First-principles data

Task: estimate the optPBE-vdW result for Pd3Na2O4 (Immm, orthorhombic) ([001] axis strained uniaxially by +1%).
Answer: atomic volume 13 Å^3/atom

Q: What does MS0 give for tungsten triselenide (WSe3) (Imma, orthorhombic)?
A: The atomic volume is 23 Å^3/atom.